First-principles data

isolated system of one neutral barium atom and one neutral lead atom, lowest electronic state found, unrestricted calculation by scalar-relativistic r2SCAN → net number of unpaired electrons at 0.4 Å 0.00, net number of unpaired electrons at 0.45 Å 0.00, net number of unpaired electrons at 0.5 Å 0.00, net number of unpaired electrons at 0.6 Å 0.00, net number of unpaired electrons at 0.9 Å 4, net number of unpaired electrons at 1 Å 0.00
isolated system of one neutral zinc atom and one neutral lutetium atom, lowest electronic state found, unrestricted calculation by scalar-relativistic r2SCAN → net number of unpaired electrons at 1.4 Å 3, net number of unpaired electrons at 1.5 Å 3, net number of unpaired electrons at 1.6 Å 3, net number of unpaired electrons at 1.8 Å 3, net number of unpaired electrons at 2 Å 3, net number of unpaired electrons at 2.6 Å 1
an isolated pair of neutral H and Ti atoms, lowest electronic state found, spin-unrestricted by scalar-relativistic CCSD(T) (remark: unlike r2SCAN's) → net number of unpaired electrons at 0.45 Å 1, net number of unpaired electrons at 0.5 Å 1, net number of unpaired electrons at 0.6 Å 1, net number of unpaired electrons at 0.9 Å 1, net number of unpaired electrons at 1 Å 1, net number of unpaired electrons at 1.1 Å 1
isolated system of one neutral arsenic atom and one neutral molybdenum atom, lowest electronic state found, unrestricted calculation by scalar-relativistic r2SCAN (remark: spin-contaminated, so the true ground state's may differ) → net number of unpaired electrons at 2.2 Å 3
isolated system of one neutral nitrogen atom and one neutral bismuth atom, lowest electronic state found, unrestricted calculation by scalar-relativistic MP2 (remark: unlike r2SCAN's) → net number of unpaired electrons at 0.4 Å 0.00, net number of unpaired electrons at 0.45 Å 0.00, net number of unpaired electrons at 0.5 Å 0.00
isolated system of one neutral beryllium atom and one neutral mercury atom, lowest electronic state found, unrestricted calculation by scalar-relativistic CCSD(T) (remark: unlike r2SCAN's) → net number of unpaired electrons at 1.5 Å 0.00
isolated system of one neutral arsenic atom and one neutral lanthanum atom, lowest electronic state found, unrestricted calculation by scalar-relativistic Hartree-Fock (remark: unlike r2SCAN's) → net number of unpaired electrons at 0.7 Å 6, net number of unpaired electrons at 1.6 Å 2, net number of unpaired electrons at 1.8 Å 2, net number of unpaired electrons at 2 Å 2, net number of unpaired electrons at 2.2 Å 2
isolated system of one neutral iridium atom and one neutral mercury atom, lowest electronic state found, unrestricted calculation by scalar-relativistic r2SCAN → net number of unpaired electrons at 1.1 Å 1, net number of unpaired electrons at 1.3 Å 1, net number of unpaired electrons at 1.4 Å 1, net number of unpaired electrons at 1.5 Å 1, net number of unpaired electrons at 1.6 Å 1, net number of unpaired electrons at 1.8 Å 1
isolated system of one neutral hafnium atom and one neutral gold atom, lowest electronic state found, unrestricted calculation by scalar-relativistic r2SCAN → net number of unpaired electrons at 1 Å 3, net number of unpaired electrons at 1.1 Å 3, net number of unpaired electrons at 1.2 Å 3, net number of unpaired electrons at 1.3 Å 3, net number of unpaired electrons at 1.4 Å 3, net number of unpaired electrons at 1.5 Å 3
isolated system of one neutral lithium atom and one neutral cadmium atom, lowest electronic state found, unrestricted calculation by scalar-relativistic Hartree-Fock (remark: unlike r2SCAN's) → net number of unpaired electrons at 0.25 Å 3, net number of unpaired electrons at 0.5 Å 3, net number of unpaired electrons at 0.6 Å 3, net number of unpaired electrons at 0.7 Å 3, net number of unpaired electrons at 0.8 Å 3
isolated system of one neutral selenium atom and one neutral tungsten atom, lowest electronic state found, unrestricted calculation by scalar-relativistic ωB97M-V (remark: unlike r2SCAN's) → net number of unpaired electrons at 2.2 Å 2
isolated system of one neutral krypton atom and one neutral tellurium atom, lowest electronic state found, unrestricted calculation by scalar-relativistic r2SCAN → net number of unpaired electrons at 0.3 Å 4, net number of unpaired electrons at 0.35 Å 4, net number of unpaired electrons at 0.4 Å 2, net number of unpaired electrons at 0.45 Å 4, net number of unpaired electrons at 0.5 Å 4, net number of unpaired electrons at 0.6 Å 4
isolated system of one neutral nitrogen atom and one neutral indium atom, lowest electronic state found, unrestricted calculation by scalar-relativistic CCSD(T) (remark: unlike r2SCAN's) → net number of unpaired electrons at 1.6 Å 0.00
isolated system of one neutral magnesium atom and one neutral selenium atom, lowest electronic state found, unrestricted calculation by scalar-relativistic LDA (remark: unlike r2SCAN's) → net number of unpaired electrons at 0.3 Å 0.00
isolated system of one neutral selenium atom and one neutral bismuth atom, lowest electronic state found, unrestricted calculation by scalar-relativistic r2SCAN → net number of unpaired electrons at 1.4 Å 1, net number of unpaired electrons at 1.5 Å 1, net number of unpaired electrons at 1.6 Å 1, net number of unpaired electrons at 1.8 Å 1, net number of unpaired electrons at 2 Å 1, net number of unpaired electrons at 2.2 Å 1
an isolated pair of neutral As and Y atoms, lowest electronic state found, spin-unrestricted by scalar-relativistic ωB97M-V (remark: unlike r2SCAN's) → net number of unpaired electrons at 1.4 Å 0.00
isolated system of one neutral nitrogen atom and one neutral rhenium atom, lowest electronic state found, unrestricted calculation by scalar-relativistic r2SCAN → net number of unpaired electrons at 0.5 Å 0.00, net number of unpaired electrons at 0.6 Å 0.00, net number of unpaired electrons at 0.7 Å 0.00, net number of unpaired electrons at 0.8 Å 0.00, net number of unpaired electrons at 0.9 Å 2, net number of unpaired electrons at 1 Å 2
an isolated pair of neutral Ar and Hg atoms, lowest electronic state found, spin-unrestricted by scalar-relativistic r2SCAN → net number of unpaired electrons at 3.5 Å 0.00
isolated system of one neutral molybdenum atom and one neutral silver atom, lowest electronic state found, unrestricted calculation by scalar-relativistic LDA (remark: unlike r2SCAN's) → net number of unpaired electrons at 0.3 Å 1, net number of unpaired electrons at 1.2 Å 1, net number of unpaired electrons at 1.3 Å 1, net number of unpaired electrons at 1.4 Å 1
an isolated pair of neutral Mg and Mn atoms, lowest electronic state found, spin-unrestricted by scalar-relativistic r2SCAN (remark: spin-contaminated, so the true ground state's may differ) → net number of unpaired electrons at 0.9 Å 1, net number of unpaired electrons at 1 Å 1, net number of unpaired electrons at 1.4 Å 3, net number of unpaired electrons at 1.5 Å 3, net number of unpaired electrons at 1.6 Å 3, net number of unpaired electrons at 2 Å 5
isolated system of one neutral oxygen atom and one neutral molybdenum atom, lowest electronic state found, unrestricted calculation by scalar-relativistic r2SCAN → net number of unpaired electrons at 0.45 Å 0.00, net number of unpaired electrons at 0.5 Å 0.00, net number of unpaired electrons at 0.6 Å 0.00, net number of unpaired electrons at 0.7 Å 0.00, net number of unpaired electrons at 0.8 Å 2, net number of unpaired electrons at 0.9 Å 2
isolated system of one neutral chromium atom and one neutral lutetium atom, lowest electronic state found, unrestricted calculation by scalar-relativistic r2SCAN (remark: spin-contaminated, so the true ground state's may differ) → net number of unpaired electrons at 2 Å 3, net number of unpaired electrons at 2.2 Å 5, net number of unpaired electrons at 2.4 Å 5
isolated system of one neutral cobalt atom and one neutral cesium atom, lowest electronic state found, unrestricted calculation by scalar-relativistic r2SCAN → net number of unpaired electrons at 0.9 Å 0.00, net number of unpaired electrons at 1 Å 0.00, net number of unpaired electrons at 1.1 Å 0.00, net number of unpaired electrons at 1.2 Å 0.00, net number of unpaired electrons at 1.3 Å 0.00, net number of unpaired electrons at 1.4 Å 0.00
isolated system of one neutral oxygen atom and one neutral potassium atom, lowest electronic state found, unrestricted calculation by scalar-relativistic Hartree-Fock (remark: unlike r2SCAN's) → net number of unpaired electrons at 0.15 Å 1, net number of unpaired electrons at 0.2 Å 1, net number of unpaired electrons at 0.25 Å 1, net number of unpaired electrons at 0.3 Å 1